[DFT (r2SCAN)] SiC [#216], F interstitial at the C-core 90° Shockley partial dislocation, Burgers vector 1/6⟨112⟩, line along ⟨110⟩, glide plane (111), core structure: glide set, with the double-period reconstruction, one defect per 12.3 Å of line: distance from F to its nearest atom (in the bulk, charge +1) = 1.52 Å, Löwdin charge of F (in the bulk, charge +1) = -0.26 e